V₆GaN [#148]
functional: SCAN+rVV10
density of states within about 0.2 eV of the Fermi level: 0.905 states/eV per atom

CaYB₂S₆ [#148], external pressure of 1.5 GPa
functional: TM
density of states within about 0.2 eV of the Fermi level: 0.709 states/eV per atom

Ti₅C₄ [#87], lattice fixed to that of Ti₅N₄
functional: DFT (LDA)
density of states within about 0.2 eV of the Fermi level: 0.277 states/eV per atom

Cr₂Mn₃Al [#123], external pressure of 5 GPa
functional: DFT (PBEsol)
density of states within about 0.2 eV of the Fermi level: 0.693 states/eV per atom

Ta₂GaC MAX phase [#194], under biaxial strain of +2% in the (0001) plane, other dimensions fixed
functional: DFT (PBEsol)
density of states within about 0.2 eV of the Fermi level: 0.410 states/eV per atom
energy relative to the unstrained cell: 14.93 meV/atom
mean in-plane stress, positive in tension: 8.414 GPa

W₅Mn₃ [#139], lattice fixed to that of Fe₅Mn₃
functional: DFT (PBEsol)
density of states within about 0.2 eV of the Fermi level: 0.826 states/eV per atom
shear modulus (Hill average): 229.3 GPa
Young's modulus (Hill average): 627.4 GPa
elastic constant C11: 1124 GPa
elastic constant C12: 585.5 GPa
elastic constant C13: 665.2 GPa

Ga2GeN [P63/mmc], at 6 GPa
functional: DFT (PBEsol)
density of states within about 0.2 eV of the Fermi level: 0.330 states/eV per atom

Y2Pt6Al [C2/m], -0.75% biaxial strain in the (001) plane
functional: DFT (r2SCAN)
density of states within about 0.2 eV of the Fermi level: 0.426 states/eV per atom
energy relative to the unstrained cell: 1.975 meV/atom
mean in-plane stress, positive in tension: -2.402 GPa

EuCu₂Si₂ [#139], external pressure of 16 GPa
functional: v2-sregTM
density of states within about 0.2 eV of the Fermi level: 1.105 states/eV per atom
spin polarisation near the Fermi level: 74.95 %
largest spin moment on one atom: 6.294 μB

Pt₃SeS₃Te₂ [#156]
functional: DFT (LDA)
density of states within about 0.2 eV of the Fermi level: 0.310 states/eV per atom

Ca₂TaO₄ [#139], lattice fixed to that of Sr₂TaO₄
functional: SCAN+rVV10
density of states within about 0.2 eV of the Fermi level: 0.415 states/eV per atom

BaIrGa6 [P4/mmm]
functional: DFT (LDA)
density of states within about 0.2 eV of the Fermi level: 0.369 states/eV per atom

HfTi₄N₅ [#71], uniaxial strain ∥ [010]: -0.5%
functional: DFT (PBEsol)
density of states within about 0.2 eV of the Fermi level: 0.396 states/eV per atom
energy relative to the unstrained cell: 0.482 meV/atom
uniaxial stress, positive in tension: -3.160 GPa

Nb₂AlC MAX phase [#194], +3.6% [1-100]/[11-20] shear strain
functional: DFT (LDA)
density of states within about 0.2 eV of the Fermi level: 0.404 states/eV per atom

Fe₂Pt₅Zn [#139], lattice fixed to that of Fe₂Ni₅Zn
functional: DFT (r2SCAN)
density of states within about 0.2 eV of the Fermi level: 0.560 states/eV per atom
spin polarisation near the Fermi level: 15.64 %
largest spin moment on one atom: 2.703 μB

RuFeP₂ [#11], +0.5% biaxial strain parallel to (001)
functional: DFT (PBEsol)
density of states within about 0.2 eV of the Fermi level: 0.466 states/eV per atom
spin polarisation near the Fermi level: -31.60 %
largest spin moment on one atom: 0.307 μB
energy relative to the unstrained cell: 0.717 meV/atom
mean in-plane stress, positive in tension: 1.931 GPa